First-principles data

At the r2SCAN+rVV10 level, Hf0.5Zr0.5O2 in space group Pca2₁ (No. 29) (biaxially strained (-2%) (111) film, single Hf16Zr16O64 SQS, coherent polarization reversal through the tetragonal structure) shows a transition-state cell volume normalized per cation site of 33.22 Å3 and a calculated E_g (at the transition state) of 4.89 eV.
At the r2SCAN+rVV10 level, cation-deficient wurtzite Al0.75Sc0.25N with 2.08% of cation sites vacant to compensate Hf on 6.25% of cation sites (zero stress, one Al32Sc12Hf3N48 special quasirandom structure (SQS)) shows a volume per cation of 22.85 Å3, a lattice constant ratio (c/a) of 1.505 and an average internal structural parameter u of 0.4040.
At the r2SCAN+rVV10 level, ZrO2 (polar orthorhombic Pca2₁) doped with Gd on 6.25% of the cation sublattice and charge-balanced by vacancies on 1.56% of O sites ((001) epitaxial film, biaxial strain of +2%, alloy modelled by one Zr30Gd2O63 SQS, spatially uniform switching where the spacer layers turn polar and the polar layers turn into spacers) (remark: 4f levels left out) shows a transition-state cell volume normalized per cation site of 35.52 Å3 and a calculated E_g (at the transition state) of 4.10 eV.
According to r2SCAN+rVV10, cation–anion co-doped tetragonal ZrO2 (P42/nmc) with Ga on 12.5% of cation sites and F on 6.25% of anion sites (zero stress, one Zr28Ga4O60F4 special quasirandom structure (SQS)) has a volume per cation of 33.63 Å3.
According to r2SCAN+rVV10, Sr/Sn co-substituted wurtzite AlN with cation-site fractions of 8.33% Sr and 8.33% Sn (zero stress, one Al40Sr4Sn4N48 special quasirandom structure (SQS)) has a volume per cation of 22.81 Å3, a lattice constant ratio (c/a) of 1.601 and an average internal structural parameter u of 0.3823.
According to r2SCAN+rVV10, polar orthorhombic (Pca21) HfO2 with Ca on 6.25% of the cation sites and Mo on 6.25% of the cation sites (stress-free, one quasi-random Hf28Ca2Mo2O64 cell, lowest unconstrained path found for polarization reversal in 32 formula units) (remark: the saddle is unconfirmed) has a transition-state cell volume normalized per cation site of 33.64 Å3 and a calculated E_g (at the transition state) of 2.36 eV.
At the r2SCAN+rVV10 level, polar o-ZrO2 co-doped on the cation sublattice with Sr (3.12%) and W (3.12%) (zero stress, one Zr30SrWO64 special quasirandom structure (SQS)) shows a volume per cation of 34.17 Å3 and a mean anion polar displacement (fluorite reference) of 0.282 Å.
According to r2SCAN+rVV10, wurtzite AlN with Hf on 4.17% of the cation sites and C on 4.17% of the anion sites (stress-free, one quasi-random Al46Hf2C2N46 cell) has a volume per cation of 21.17 Å3, a lattice constant ratio (c/a) of 1.580 and an average internal structural parameter u of 0.3863.
At the r2SCAN+rVV10 level, Sn-doped antipolar orthorhombic Pbca Hf0.5Zr0.5O2 with 12.5% of the cation sites occupied by Sn (zero stress, one Hf14Zr14Sn4O64 special quasirandom structure (SQS)) shows a volume per cation of 33.18 Å3.
According to r2SCAN+rVV10, Co:ZrO2 in the antipolar Pbca phase, 9.38 cation% Co, with compensating V_O on 4.69% of O sites (zero stress, one Zr29Co3O61 special quasirandom structure (SQS)) has a volume per cation of 33.47 Å3 and a net cell spin moment with initial moments aligned parallel of 9 Bohr magnetons.
According to r2SCAN+rVV10, polar orthorhombic (Pca21) Hf0.5Zr0.5O2 with Ti on 18.8% of the cation sites (stress-free, one Hf13Zr13Ti6O64 SQS, homogeneous ferroelectric reversal, oxygen shifting across the cation planes via the Pbcm phase) has a transition-state cell volume normalized per cation site of 31.88 Å3 and a calculated E_g (at the transition state) of 3.28 eV.
At the r2SCAN+rVV10 level, B1-phase GaN with Sc occupying 45.8% of cation sites (zero stress, one Ga26Sc22N48 special quasirandom structure (SQS)) shows a volume per cation of 20.60 Å3.